Calculated properties

crystal, space group, system, theory, result
V2TiMoS8, Pmm2, "neutral S vacancy defect (Va_{S}) (next to 2 Ti and 1 V), periodic cell with 24 atoms", HSE06+D3(BJ), density of electronic states g(E) within roughly 0.4 eV on either side of the Fermi level 0.139 states/eV per atom; spin polarization around the Fermi energy 1.60 %; total magnetic moment per cell 3.505 μB; maximum atom-resolved spin moment 1.298 μB
(110)-oriented CdHgS2 surface, I-42d, 8.3 Å thick, LDA, CBM depth below vacuum 4.91 eV
BaSrRhO3, C2/m, -, GGA-PBEsol, density of electronic states g(E) within roughly 0.4 eV on either side of the Fermi level 0.380 states/eV per atom
(11-20)-oriented Cd2Zn3S3Se2 surface, R3m, 8.0 Å thick, HSEsol, CBM depth below vacuum 3.81 eV